First-principles data

## Al at the Σ11 (332)[1-10] symmetric tilt grain boundary of fcc Cu, most open Cu substitutional site, solute coverage 1/1.20 nm⁻²
r²SCAN results
remark: this method missed its lab check
segregation energy relative to a substitutional site in bulk Cu (negative = favorable segregation): -0.12 eV